Calculated properties

crystal & symmetry & case & theory & remark & result \\
\hline
amorphous Si3N4 with 4.3 F and 4.3 NH per nm² & - & etch step (*N)3SiF + Cl(g) → (*N)2SiClF + *N• (Cl• breaking the Si-N back bond, from the Si side), at a site with one Si that starts bonded to F at 1.58, N at 1.73, N at 1.77 and N at 1.80 Å, whose 1.80 Å bond breaks, 1.16 nm² cell & r2SCAN+rVV10 & one patch of a glass that a learned potential made; one site of one small amorphous model; the surface is metastable, as it has a lower form & E$_{HOMO}$ − E$_{vac}$ of the slab before reaction -6.24 eV; vacuum-referenced lowest unoccupied eigenvalue of the slab prior to the step -2.20 eV; Δμ$_z$ per cell (TS − initial surface, z pointing out of the surface) -0.26 e Å; transition-state Hirshfeld charge of the reacting nitrogen atom -0.33 e \\
amorphous In-Zn oxide (In:Zn = 1:1) & - & O atom (bonded to 3 In and 1 Zn; 3.60 Å from the defect) at an O vacancy (charge +2; the missing O was bonded to 4 In; nearest metals In at 2.2 Å, In at 2.3 Å, In at 2.4 Å, In at 2.8 Å and Zn at 3.2 Å) & HSE06 on r2SCAN geometries & such values missed their lab check; a learned potential made the glass & ¹⁷O quadrupolar coupling constant C_Q 2.50 MHz \\
Al(CH3CH(CH2)CH3)2* + RuF5* → Al(CH3CH(CH2)CH3)2F* + RuF4* on the Al/Ru-terminated RuAl(110) surface & - & - & optB88-vdW//rev-vdW-DF2 & the same calculation in rev-vdW-DF2 missed its lab check; a lower minimum lies just before the saddle & activation energy relative to the separately adsorbed reactants 0.17 eV \\
Ge(111) with one H bonded to every outermost Ge atom & - & etch step (*Ge)GeI3 → *GeI + GeI2(g) (GeI2 leaving; once the site has reacted with 2 HI), simulation cell with a 1.25 nm² cross-section parallel to the surface & HSE06-D3(BJ)//r2SCAN+rVV10 with a ωB97M-V cluster correction & r2SCAN+rVV10 missed its lab check on barriers; the saddle may be that of another motion & barrier height 0.64 eV; activation energy of the reverse reaction, measured from an intermediate 0.53 eV; effective barrier including desorption, defined as the largest rise from any state to a later state 0.84 eV \\
HfSiO$_4$ & #141 & Zr interstitial (Zr$_{\mathrm{i}}$), most stable configuration on the diffusion path & GGA-PBEsol & a rival form or path lies close; not checked against measurements & Ω$_{rel}$ for q = +4 with E$_F$ at the valence-band maximum 17.6 Å³; V$_{rel}$ (q = +4, E$_F$ = CBM) 32.2 Å³ \\
zinc-blende ZnS & F-43m & vacancy of S next to a vacancy of Zn, charge -2, atom: Zn with 3 S at 2.44 to 2.47 Å and 2 Zn at 2.82 Å, 1.8 Å from the defect & r2SCAN ΔSCF & such values missed their lab check, which had only other elements & Zn 2p core-level shift (CLS) referenced to the ideal bulk crystal -0.63 eV; initial-state contribution to the Zn 2p core-level shift relative to the perfect crystal -0.55 eV; final-state contribution to the Zn 2p core-level shift relative to the perfect crystal -0.08 eV \\
GaN/SiO$_2$ heterostructure formed on the polar surfaces of GaN & - & Ga atom (bonded to 1 O at 1.89 Å and 3 N at 1.89 to 1.95 Å; bonded to the added O; 1.5 Å into the GaN from the interface at the N face (000-1) of GaN) at an N dangling bond (backed by three Ga) with O in place of the N (charge 0; 1.1 Å into the GaN from the interface at the N face (000-1) of GaN) in a stack & HSE & one small model of the interface & ground-state intrinsic atomic orbital (IAO) charge on the gallium atom 0.94 e \\
amorphous In-Ga-Zn oxide (In:Ga:Zn = 2:1:1) & - & O atom (bonded to 1 In, 1 Ga and 2 Zn; 2.81 Å from the defect) at an O vacancy with one H 3.1 Å away (charge -1; as H on metal; the missing O was bonded to 1 Ga and 2 Zn; the metals nearest to the vacant site are Zn at 1.6 Å, Ga at 1.6 Å, Zn at 2.2 Å, Zn at 2.6 Å and In at 3.3 Å) & HSE06 on r2SCAN geometries & such values missed their lab check; a learned potential made the glass; the structure isn't a minimum in HSE06; it may ionize in a larger cell; metals trap two of the electrons, and in HSE06 such forms are almost never as stable as charge +1 & ¹⁷O quadrupolar coupling constant C_Q 4.00 MHz \\